Calculated properties

We ran DD-PBE0 on HSE06 geometries on Al on Ga's site next to Ca on Ga's site in beta-Ga2O3 (space group C2/m) (charge +1, spin 1, on the Ga site with 6 O at a mean 2.00 Å and the Ga site with 6 O at a mean 2.00 Å, about C1 symmetry, nucleus: Ga with 6 O at 1.93 to 2.07 Å, 2.07 Å from the atom with the most spin) and found that its quadrupole coupling eQVzz/h of ⁶⁹Ga is 16.0 MHz and its net spin on the atom (in its Voronoi cell) is -0.005 electrons. When the gas-phase protolysis SiCl(NH2)3 + NH3 → Si(NH2)4 + HCl is calculated with ωB97X-D3(BJ), the Si-Cl distance (reacting bond in the first reactant) is 2.07 Å, the Si-Cl Mayer bond order (reacting bond in the first reactant) is 1.10, the Hirshfeld charge on the Si in the first reactant is 0.44 e, the H-N distance (reacting bond in the second reactant) is 1.01 Å and the H-N Mayer bond order (reacting bond in the second reactant) is 1.00. When cadmium(II) telluride (space group F-43m, cubic) (shear plane (110), shear direction [1-10], remaining stresses zero) is calculated with r2SCAN meta-GGA, the strain energy (at 21% shear strain) is 38.4 meV/atom, the strain energy (at 24.5% shear strain) is 51.1 meV/atom, the strain energy (at 28% shear strain) is 65.2 meV/atom, the strain energy (at 31.5% shear strain) is 80.7 meV/atom, the strain energy (at 35% shear strain) is 97.3 meV/atom and the strain energy (at 38.5% shear strain) is 115.8 meV/atom. When the aqueous cleavage of the Sc-N bond of Sc(OH)F(H2O)-NHSc(OH)2(H2O) (a cluster model of ScN) by F⁻ (3 further explicit waters, etchant at 1 mol/L, a path on which the metal first binds the new group) is calculated with LC-ωPBE-D3(BJ)/SMD//B3LYP-D4 (remark: this method missed its lab check; includes the metal's uptake of water; the metal may hold too few waters; forms with a further bridge, which can be much lower, were left out), the Gibbs energy of the reactant complex relative to the separated reactants (25 °C) is -45.9 kJ/mol, the Gibbs energy of the first transition state relative to the separated reactants (Sc-F forms, 25 °C) is -14.7 kJ/mol, the Gibbs energy of the intermediate relative to the separated reactants (with the bond whole and a new group other than water on the metal, 25 °C) is -73.0 kJ/mol, the Gibbs energy of the second transition state relative to the separated reactants (Sc-N breaks and H transfer, 25 °C) is -24.0 kJ/mol and the Gibbs energy of the product complex relative to the separated reactants (25 °C) is -133.7 kJ/mol. We ran r²SCAN-D4//ωB97X-D3(BJ) on the gas-phase dissociative electron attachment e⁻ + CuF(hfac) → CuF⁻ + hfac (hfac: hexafluoroacetylacetonato) (remark: not checked against measurements) and found that its thermochemical threshold energy at 0 K is 2.18 eV. When the Al_Hf-Liᵢ associate in m-hafnium dioxide (charge +1, spin 1/2, about C1 symmetry, nucleus: Al with 5 O at 1.82 to 1.95 Å and 1 Li at 2.41 Å, part of the defect, 1.9 Å from the atom with the most spin) is calculated with r²SCAN on HSE06 geometries (remark: the isotropic part lacks core polarization), the isotropic ²⁷Al hyperfine coupling a is -11.9 MHz and the axial ²⁷Al hyperfine coupling b (A∥ = a + 2b) is 0.66 MHz. When the reaction AlMe2* → AlMe* + Me* (further dissociation; following AlMe3 → AlMe2* + Me*; the grafted Al is bonded to one N of the surface) on bare TiN(100) surface (slab model with a 1.16 nm² lateral cell) is calculated with r²SCAN+rVV10 (remark: not checked against measurements; its electronic state is in doubt; the saddle may be that of another motion), the activation barrier is 1.33 eV and the reverse barrier is 0.46 eV. When a t-ZrO₂ (101) slab in vacuum (P42/nmc, 6 cation layers) (indexed on a 3.6 × 3.6 × 5.2 Å cell, with 2 H2O taken up on each face, doped with 2 La for Zr and 1 O vacancy per 45 Å² cell, dopants in the second cation layer) is calculated with r²SCAN+rVV10 (remark: not checked against measurements; includes a lasting rearrangement of the host; sensitive to the arrangement of H; the k-mesh can miss a band edge), the ionisation energy (face near the dopants) is 6.18 eV, the ionisation energy (far face) is 6.89 eV, the electron affinity (face near the dopants) is 2.12 eV, the electron affinity (far face) is 2.82 eV and the calculated band gap (counting any surface states) is 4.06 eV. When Cl on O's site in amorphous In-Ga-Zn oxide (In:Ga:Zn = 1:1:2) (at an O site originally bonded to Zn at 1.98 Å, In at 2.11 Å, Zn at 2.13 Å, In at 2.21 Å, Fermi level at the conduction band minimum, against ½Cl2 and ½O2) is calculated with DD-PBE0 (remark: a learned potential made the glass; not checked against measurements; one site in one model; includes a lasting rearrangement of the glass), the formation energy (charge +1) is 2.22 eV. We ran rev-vdW-DF2//r²SCAN+rVV10 on MeOH adsorbed on fluorinated α-Al2O3(0001), with 5.1 terminal F and 5.1 bridging F per nm² (0.73 intact molecules per nm²) (remark: not checked against measurements; a bond of the surface opens) and found that its adsorption energy (negative if bound) is -1.42 eV. We ran r²SCAN on HSE06 geometries on the Li_Al-Sc_Al associate in wurtzite aluminium nitride (space group P6₃mc, hexagonal) (charge -1, spin 1/2, about Cs symmetry, nucleus: N with 3 Al at 1.82 to 1.85 Å and 1 Li at 1.95 Å, 3.21 Å from the atom with the most spin, mean of 2 alike) (remark: the sign means little, as η is near 1) and found that its quadrupole coupling eQVzz/h of ¹⁴N is 0.56 MHz. We ran r2SCAN meta-GGA on a (111)-oriented surface of beryllium telluride (space group F-43m, cubic) (19.6 Å slab with stepped termination, surface cell a = 8.01 Å, b = 8.01 Å, γ = 60°, one of its two surfaces, Te site at depth 0.62 Å from the outermost atom) (remark: may depend on the slab's thickness) and found that its Bader charge is -1.51 e and its shortest Te-Be distance is 2.387 Å. We ran r²SCAN+rVV10 on the ligand transfer O* + POCl3 → O-POCl2* + Cl*, which hands Cl to a top In atom (originally bonded to 5 O) on clean (111) surface of bixbyite In₂O₃ (periodic surface cell, 1.78 nm² in area) and found that its zero-point correction to the activation barrier (from the start of the path) is -0.01 eV, its zero-point correction to the transition-state energy (relative to the separated reactants) is 0.01 eV and its zero-point correction to the adsorption energy before reaction is 0.03 eV. When the La_Zr-V_O associate in zircon (ZrSiO₄) (minimum-energy configuration at every charge state) is calculated with HSE06 hybrid DFT (remark: not checked against measurements), the change in formation energy at a hydrostatic volume change of -1.5% (charge -1, Fermi level at the valence band top) is 252 meV, the change in formation energy at a hydrostatic volume change of +1.5% (charge -1, Fermi level at the valence band top) is -256 meV, the change in formation energy at -2% biaxial strain in the (001) plane (charge -1, Fermi level at the valence band top) is 414 meV, the change in formation energy at +2% biaxial strain in the (001) plane (charge -1, Fermi level at the valence band top) is -416 meV, the change in formation energy at -1% strain under uniaxial stress along [100] in the most favourable orientation (charge -1, Fermi level at the valence band top) is 72 meV and the change in formation energy at +1% strain under uniaxial stress along [100] in the most favourable orientation (charge -1, Fermi level at the valence band top) is -124 meV. When the gas-phase dissociation BCl2(NC4H8)⁺ → BCl2⁺ + NC4H8 (ligand: pyrrolidino) is calculated with ωB97M-V//ωB97X-D3(BJ) (remark: not checked against measurements), the dissociation energy at 0 K is 3.85 eV. When an ordered monolayer of the carboxylic acid C8H8O2 (R-COOH → RCOO* + ½ H2, R = benzyl) on clean Ir(111) single-crystal surface (coverage 3.93 molecules nm⁻², 2 per surface cell) is calculated with rev-vdW-DF2 (remark: not checked against measurements; a thicker slab probably binds a little more strongly), the reaction energy per molecule (from the uncoated surface and the gas, negative if favourable) is -1.35 eV and the reaction energy per area (from the uncoated surface and the gas, negative if favourable) is -5.3 eV/nm².